Calculated properties

Q: What does rev-vdW-DF2 give for the band of the O-H stretch of OH bonded to Al (2 modes per cell) at the reacting site before the step Al-O-H* + Hf(NMe2)4 → Al-O-Hf(NMe2)3* + HNMe2 (earlier: AlMe3 monomer binds at O-H and loses Me as CH4, then H2O replaces the grafted group's Me with OH, releasing CH4 (twice)) on hydroxylated (101) face of α-cristobalite SiO2 with 4.9 OH nm⁻² present as single silanols (1.6 nm² cell) (remark: not checked against measurements)?
A: The infrared intensity (per cell, field normal to the surface) is 50 km/mol.

Q: What does DFT-PBEsol give for the band of the symmetric C-H stretch of CH3 bonded to Si (one mode per cell) at the reacting site before the step SiH2CH3* → SiH* + CH4(g) (at two bonded surface atoms (Si-SiH2CH3 and Si-H)) on otherwise H-covered Si(110) (1.3 nm² cell) (remark: not checked against measurements)?
A: The infrared intensity (per cell, field normal to the surface) is 1.5 km/mol.